{"formula": "SiO2(101) (α-cristobalite, single SiOH: 4.9 nm⁻²)", "case": "Ru atom (in a molecule with no bond to the surface; bonded to 8 C) of intact adsorbed RuCpEt(CO)2, coverage 0.61 per nm²", "xc": "r²SCAN on r²SCAN+rVV10 geometries", "Ru Bader charge (ground state) [e]": 0.72, "Q_Bader of Ru (final state, incl. core-hole charge) [e]": 0.38, "adsorbate's uptake of Bader electrons in response to core ionisation (overstates the charge transfer)": 0.06}
{"formula": "IrSi (iridium monosilicide)", "sg": "Pnma", "case": "vacancy-mediated Ru diffusion, on Ir's site, paired with a vacancy of Ir, axes b < a < c", "xc": "r2SCAN", "net atomic charge of Ru from Bader analysis, lowest-energy state [e]": -0.57, "μ(Ru) in the lowest-energy state [μB]": 0, "ground-state relaxation volume [Å³]": -4.9, "shortest Ru–Si interatomic distance in the most stable configuration [Å]": 2.38, "shortest Ru–Ir interatomic distance in the most stable configuration [Å]": 2.83}
{"formula": "(0001) face of ruthenium with 25% of its hcp hollows filled by oxygen in a 2×2 superstructure", "case": "surface Ru atom (bonded to O and 9 Ru, and to Zn of the adsorbate; 1.1 Å below the adsorbate-free surface's top heavy atom; one of 2 alike) beside reacted ZnEt2 (split into C2H5Zn (on Ru) and C2H5 (on Ru)), coverage 0.57 per nm²", "xc": "r²SCAN on r²SCAN+rVV10 geometries", "remark": "other products may be lower", "Ru Bader charge (ground state) [e]": 0.13, "Q_Bader of Ru (final state, incl. core-hole charge) [e]": -0.17, "spread of the Ru 3d5/2 initial-state shifts across like atoms (highest minus lowest) [eV]": 0.06}
{"formula": "an extra Ru atom in amorphous ZrSiO4", "case": "charge 0, mean over cells", "xc": "r2SCAN", "remark": "a learned potential made the glass; an electronic state is unsure", "Bader charge of Ru at the transition state of migration [e]": 0.40, "transition-state total magnetic moment for migration [μB]": 1, "Ru nearest-neighbor distance at the top of the migration barrier [Å]": 1.98, "host strain energy at the saddle point of the hop [eV]": 1.39}